Simulation summary

When Ge3SiTe6 (space group R3) (temperature: 600, bands: hse06, carriers: electrons, doping: 19) is calculated with phonons at Γ and the response to a field (r2SCAN+rVV10), the relative permittivity εr (static, AMSET input) is 11.1 and the polar phonon effective energy ħω_eff is 23 meV.
When chalcopyrite BeSnAs2 (space group I-42d) is calculated with phonons at Γ and the response to a field (r2SCAN), the relative permittivity εr (static, AMSET input) is 13.3 and the polar phonon effective energy ħω_eff is 28 meV.
When Tl3AsS3 (space group R3m) (temperature: 600, bands: hse06, carriers: electrons, doping: 19) is calculated with phonons at Γ and the response to a field (r2SCAN+rVV10), the relative permittivity εr (static, AMSET input) is 22.4 and the polar phonon effective energy ħω_eff is 18 meV.
When WSe2 (space group P63/mmc) (temperature: 600, bands: hse06, carriers: holes, doping: 19) is calculated with phonons at Γ and the response to a field (r2SCAN+rVV10), the relative permittivity εr (static, AMSET input) is 11.8 and the polar phonon effective energy ħω_eff is 33 meV.
When sulvanite-type Cu3TaSe4 (space group P-43m, #215) (temperature: 900, bands: hse06, carriers: electrons, doping: 19) is calculated with phonons at Γ and the response to a field (r2SCAN), the relative permittivity εr (static, AMSET input) is 6.8 and the polar phonon effective energy ħω_eff is 31 meV.
When Lu3Au3Sb4 (space group I-43d) (temperature: 600, bands: hse06, carriers: holes, doping: 19) is calculated with phonons at Γ and the response to a field (r2SCAN+rVV10), the relative permittivity εr (static, AMSET input) is 32.0 and the polar phonon effective energy ħω_eff is 12 meV.
When tetragonal NaMgBi (space group P4/nmm, #129) (temperature: 900, bands: hse06, carriers: holes, doping: 19) is calculated with phonons at Γ and the response to a field (r2SCAN+rVV10), the relative permittivity εr (static, AMSET input) is 16.6 and the polar phonon effective energy ħω_eff is 19 meV.
When CaPbSnSe3 (space group P3m1) (temperature: 600, bands: hse06, carriers: electrons, doping: 19) is calculated with phonons at Γ and the response to a field (r2SCAN+rVV10), the relative permittivity εr (static, AMSET input) is 72.9 and the polar phonon effective energy ħω_eff is 20 meV.
When trigonal Te3S (space group P3_121, #152) (temperature: 300, bands: hse06, carriers: electrons, doping: 19) is calculated with phonons at Γ and the response to a field (r2SCAN+rVV10), the relative permittivity εr (static, AMSET input) is 23.7 and the polar phonon effective energy ħω_eff is 13 meV.
When triclinic CuIn3Se5 (space group P1, #1) is calculated with phonons at Γ and the response to a field (r2SCAN+rVV10), the relative permittivity εr (static, AMSET input) is 11.8 and the polar phonon effective energy ħω_eff is 22 meV.
We ran phonons at Γ and the response to a field (r2SCAN) on orthorhombic AlSbTe (space group Pnma, #62) (temperature: 600, bands: hse06, carriers: electrons, doping: 19) and found that its relative permittivity εr (static, AMSET input) is 11.3 and its polar phonon effective energy ħω_eff is 33 meV.
When cubic Ag3Sn2Ge3P6 (space group I-43m, #217) (temperature: 900, bands: hse06, carriers: electrons, doping: 19) is calculated with phonons at Γ and the response to a field (r2SCAN+rVV10), the relative permittivity εr (static, AMSET input) is 24.5 and the polar phonon effective energy ħω_eff is 17 meV.
When YGeSbTe4 (space group Cm) is calculated with phonons at Γ and the response to a field (r2SCAN), the relative permittivity εr (static, AMSET input) is 20.5 and the polar phonon effective energy ħω_eff is 17 meV.
We ran phonons at Γ and the response to a field (r2SCAN) on monoclinic Y2Bi2O7 (space group P2_1, #4) and found that its relative permittivity εr (static, AMSET input) is 23.1 and its polar phonon effective energy ħω_eff is 52 meV.
We ran phonons at Γ and the response to a field (r2SCAN) on rhombohedral In6TeO12 (space group R-3, #148) (temperature: 900, bands: hse06, carriers: electrons, doping: 19) and found that its relative permittivity εr (static, AMSET input) is 14.7 and its polar phonon effective energy ħω_eff is 56 meV.
When rhombohedral SnGeTeS (space group R3m, #160) (temperature: 300, bands: hse06, carriers: holes, doping: 19) is calculated with phonons at Γ and the response to a field (r2SCAN+rVV10), the relative permittivity εr (static, AMSET input) is 59.2 and the polar phonon effective energy ħω_eff is 25 meV.